calcium nickel titanium oxide (Ca₃NiTiO₆) in R3̄c was studied in r2SCAN+U, where its Pugh's ratio B/G equals 1.73, its longitudinal elastic wave velocity (vl) equals 7.26 km/s, its shear wave velocity equals 4.15 km/s, its Debye sound velocity vD equals 4.61 km/s, its characteristic Debye temperature Θ equals 601 K and its minimal lattice thermal conductivity (k_min) equals 1.7 W/(m K).

Within r2SCAN, ScRh₂Zn intermetallic in Fm3̄m (remark: metallic, and in good metals electrons carry most of the heat) is found to have a Pugh's ratio B/G of 2.41, a longitudinal elastic wave velocity (vl) of 5.43 km/s, a shear wave velocity of 2.81 km/s, a Debye sound velocity vD of 3.14 km/s, a characteristic Debye temperature Θ of 381 K and a minimal lattice thermal conductivity (k_min) of 1.0 W/(m K).

SiPN3 in Cc was studied in r2SCAN, where its Pugh's ratio B/G equals 1.27, its longitudinal elastic wave velocity (vl) equals 10.0 km/s, its shear wave velocity equals 6.22 km/s, its Debye sound velocity vD equals 6.86 km/s, its characteristic Debye temperature Θ equals 912 K and its minimal lattice thermal conductivity (k_min) equals 2.5 W/(m K).

Within r2SCAN, barium silver germanide (BaAgGe) in Imm2 (remark: metallic, and in good metals electrons carry most of the heat) is found to have a Pugh's ratio B/G of 1.92, a longitudinal elastic wave velocity (vl) of 3.37 km/s, a shear wave velocity of 1.87 km/s, a Debye sound velocity vD of 2.08 km/s, a characteristic Debye temperature Θ of 208 K and a minimal lattice thermal conductivity (k_min) of 0.45 W/(m K).